Computed values

compound; symmetry; case; method; surface energy [J/m2]; expt.
A-type Y2O3 (0001) surface; P-3m1, trigonal; 17.7 Å thick film; WC; 0.86; Y2O3 (cubic, Ia-3): mean surface energy = 1.66 J/m² (surface enthalpy)
FePd (11-20) surface; R-3m, rhombohedral; 8.0 Å thick film; SevenNet-l3i5 (machine-learned potential); 1.47; -
LiMoC2 (11-20) surface; R-3m, rhombohedral; 4.6 Å thick film; PET-OMAD-S (machine-learned potential); 1.80; -
Y2Sc3AlN6 (010) surface; C2/m, monoclinic; 9.7 Å thick film; PET-OMat-S (machine-learned potential); 2.00; -
K4ZnPAs (11-20) surface; R3m, rhombohedral; 11.3 Å thick film; MACE-MPA-0 (machine-learned potential); 0.27; -
rhombohedral Sb (0001) surface; R-3m, rhombohedral; 14.7 Å thick film; DFT (LDA); 0.33; -
ZnSiN2; R3m; (11-20) surface, 4.6 Å film; DFT-PBEsol; 1.55; -
FeCo2Pd (110) surface; P4mm, tetragonal; 5.6 Å thick film; EAM (force field); 1.84; -